Computed values

1. free pair of neutral hydrogen and helium atoms, lowest-energy electronic solution found, vs. two non-interacting atoms: scalar-relativistic r2SCAN (remark: not checked against measurements) E_int at R = 0.6 Å 6.125 eV, E_int at R = 0.7 Å 4.418 eV, E_int at R = 0.8 Å 3.271 eV, E_int at R = 0.9 Å 2.441 eV, E_int at R = 1 Å 1.824 eV, E_int at R = 1.1 Å 1.362 eV